Calculations on I<sub>5</sub>In<sub>2</sub>Rb<sub>3</sub> (space group C2/m) with r2SCAN+rVV10 yield an occupation n_4p per Rb atom of 6.0, a VBM-referenced center of mass of the occupied Rb 4p partial DOS of -10.66 eV, an occupation n_5s per In atom of 2.0, a VBM-referenced center of mass of the occupied In 5s partial DOS of -2.74 eV, an occupation n_5p per In atom of 1.0 and an occupation n_5p per I atom of 5.5.

Calculations on Ba<sub>4</sub>Bi<sub>4</sub>Zn (space group P4<sub>2</sub>/nmc) with r2SCAN+rVV10 yield an occupation n_5p per Ba atom of 6.0, a normalized first moment of the occupied Ba 5p projected density of states about E<sub>F</sub> of -13.24 eV, an occupation n_3d per Zn atom of 10, a normalized first moment of the occupied Zn 3d projected density of states about E<sub>F</sub> of -6.92 eV, an occupation n_6s per Bi atom of 1.9 and a normalized first moment of the occupied Bi 6s projected density of states about E<sub>F</sub> of -9.76 eV.

With r2SCAN meta-GGA, we obtain for GeNb<sub>5</sub>Sn<sub>2</sub> (space group I4/mcm) an occupation n_4s per Ge atom of 1.2, a normalized first moment of the occupied Ge 4s projected density of states about E<sub>F</sub> of -9.85 eV, an occupation n_4p per Ge atom of 2.8 and a normalized first moment of the occupied Ge 4p projected density of states about E<sub>F</sub> of -4.05 eV.

Calculations on CsYSnI6 (space group P312) with r2SCAN+rVV10 yield an occupation n_5p per Cs atom of 6.0, a VBM-referenced center of mass of the occupied Cs 5p partial DOS of -7.80 eV, an occupation n_4d per Y atom of 1.8, an occupation n_5s per Sn atom of 2.0, a VBM-referenced center of mass of the occupied Sn 5s partial DOS of -5.11 eV and an occupation n_5p per Sn atom of 1.6.

With r2SCAN meta-GGA, we obtain for AgHf<sub>2</sub>Sc (space group Pmma) an occupation n_3d per Sc atom of 1.8, a normalized first moment of the occupied Sc 3d projected density of states about E<sub>F</sub> of -1.50 eV, an occupation n_5d per Hf atom of 3.1, a normalized first moment of the occupied Hf 5d projected density of states about E<sub>F</sub> of -1.68 eV, an occupation n_4d per Ag atom of 9.7 and a normalized first moment of the occupied Ag 4d projected density of states about E<sub>F</sub> of -5.31 eV.

Calculations on LaPdSi<sub>2</sub>Zn (space group I-4m2) with r2SCAN meta-GGA yield an occupation n_3d per Zn atom of 9.9, a normalized first moment of the occupied Zn 3d projected density of states about E<sub>F</sub> of -7.79 eV, an occupation n_3p per Si atom of 3.1 and a normalized first moment of the occupied Si 3p projected density of states about E<sub>F</sub> of -3.33 eV.

With r2SCAN meta-GGA, we obtain for Rh<sub>9</sub>Sb<sub>3</sub>Si<sub>2</sub>Y<sub>3</sub> (space group P-62m) an occupation n_4d per Y atom of 2.0, a normalized first moment of the occupied Y 4d projected density of states about E<sub>F</sub> of -3.14 eV, an occupation n_4d per Rh atom of 8.4, a normalized first moment of the occupied Rh 4d projected density of states about E<sub>F</sub> of -2.99 eV, an occupation n_3p per Si atom of 2.7 and a normalized first moment of the occupied Si 3p projected density of states about E<sub>F</sub> of -4.58 eV.

Calculations on GeS<sub>2</sub> (space group Ibam) with r2SCAN+rVV10 yield an occupation n_4s per Ge atom of 1.2, a VBM-referenced center of mass of the occupied Ge 4s partial DOS of -9.53 eV, an occupation n_4p per Ge atom of 2.1, an occupation n_3p per S atom of 4.5 and a VBM-referenced center of mass of the occupied S 3p partial DOS of -2.12 eV.